bare monoclinic HfO2(-111), O atom (in C12H10Co2O6; bonded to C; one of 3 alike) of reacted dicobalt hexacarbonyl tert-butylacetylene (rearranged), coverage 0.76 per nm² by r2SCAN ΔSCF on r2SCAN+rVV10 geometries (remark: not checked against measurements; other products may be lower) → initial-state part of the O 1s shift (relative to O bonded to C in gaseous CCTBA) 0.89 eV
CH3CCH3* → CH3CCH2* + H* on the Ni/Si-terminated NiSi(010) surface (lattice parameters b < a < c) by optB88-vdW//rev-vdW-DF2 (remark: not checked against measurements) → reaction energy at infinite separation of the adsorbed species 0.07 eV
amorphous Si3N4 surface carrying 4.3 × 10¹⁴ NH2/cm² and 4.3 × 10¹⁴ NH/cm², band of the rock of NH2 bonded to Si (the lower in wavenumber of 2 such; one mode per cell) at the reacting site after the step N-H* + Hf(NMe2)4 → N-Hf(NMe2)3* + HNMe2, 1.2 nm² cell by r2SCAN+rVV10 (remark: not checked against measurements; one small patch, and a learned potential made the glass; the product may have lower forms) → IR intensity per cell with the field normal to the surface 0.0 km/mol
baddeleyite (ZrO2), Cl–Sc defect pair (Cl_O–Sc_Zr), charge -1, spin 1/2, on the O site with 3 Zr at a mean 2.09 Å, about C1 symmetry, nucleus: Zr with 6 O at 2.11 to 2.28 Å and 1 Cl at 2.44 Å, with the most spin by r2SCAN on HSE06 geometries (remark: not checked against measurements) → ⁹¹Zr quadrupole coupling constant CQ -19.3 MHz
α-quartz SiO2 in P3221, Zr on Si's site next to interstitial O, net spin 0 μB at charge 0 and 1 μB at charge -1 by hybrid DFT (HSE06) → (0/−) CTL above the VBM 3.70 eV, (0/−) CTL below the CBM 4.13 eV
gas-phase dissociation Cu(nacnac)(CNMe) → Cu(CNMe) + nacnac, CNMe: methyl isocyanide, nacnac: N,N'-dimethyl-2,4-pentanediiminato by ωB97M-V//ωB97X-D3(BJ) (remark: not checked against measurements) → 0 K bond dissociation energy 4.21 eV
one Ir adatom on the Pt(111) surface biaxially compressed by 1.5% by transition-state theory on PBEsol with r2SCAN+rVV10's prefactor (remark: not checked against measurements) → single-path hopping rate in the most favourable direction at 25 °C 3.5e+07 s⁻¹, single-path hopping rate in the most favourable direction at 100 °C 3.2e+08 s⁻¹, single-path hopping rate in the most favourable direction at 250 °C 4e+09 s⁻¹, single-path hopping rate in the most favourable direction at 400 °C 1.6e+10 s⁻¹
single interstitial Al atom in a-Hf2Si2O5N2, charge +1, Fermi level at mid-gap, mean over cells' lowest sites by HSE06 on r2SCAN geometries (remark: not checked against measurements; a learned potential made the glass; charge or spin leaves the guest in some cells) → E_sol (ref. free Al atom) -4.66 eV
WS2 in the monolayer limit, one impact of a neutral 25 eV Ar atom, incident along the normal, on a line that passes 1.08 Å from S at the top and 1.12 Å from W 1.6 Å below the top, slab at 0 K, depths below the host's highest atom, negative above it by r2SCAN molecular dynamics (remark: one trajectory, not a mean) → projectile depth at 1.2 fs -3.57 angstrom, projectile depth at 7.1 fs -2.92 angstrom, projectile depth at 13 fs -2.27 angstrom, projectile depth at 19.2 fs -1.63 angstrom, projectile depth at 26.5 fs -1.00 angstrom, projectile depth at 39.2 fs -0.38 angstrom
Si(GeH3)3-H cluster modelling SiGe, with its Si-H bond oxidized by CH3C(O)OOH + HF in aqueous solution, 3 further explicit waters, etchant at 1 mol/L, its parts already together, one-step oxidation by LC-ωPBE-D3(BJ)/SMD//B3LYP-D4 (remark: this method missed its lab check) → free energy of the pre-reaction complex with respect to the isolated reactants at 25 °C 12.1 kJ mol⁻¹, GTS − ΣG(isolated reactants) (25 °C, Si-O and H-O formed, Si-H and O-O cleaved, 4 H transferred) 155.4 kJ mol⁻¹, relative Gibbs energy of the post-reaction complex (25 °C, separated reactants as zero) -389.2 kJ mol⁻¹
Ru in P6_3/mmc, F-O pair (F off-centre on a vacant Ru site and interstitial O), 96-site supercell, 2.15 Å apart, sharing no host neighbours, F beside 3 Ru, O beside 3 Ru by DFT (r2SCAN) → change in relaxation volume upon pair formation -4.1 Å³, largest displacement among the host lattice atoms 0.13 angstrom, net Bader charge of fluorine -0.64 e, nearest F–Ru separation 2.06 angstrom, off-centre shift of fluorine relative to its lattice site 0.99 angstrom, net Bader charge of oxygen -0.85 e
a rearranged form of amorphous Ta2O5 with OH, after adsorbing 3.1 HCl per nm², 1.27 nm² cell by rev-vdW-DF2//r2SCAN+rVV10 (remark: one patch of a glass that a learned potential made; the starting surface has a lower form) → modification-induced vacuum level shift, measured against the potential deep inside the slab 1.09 eV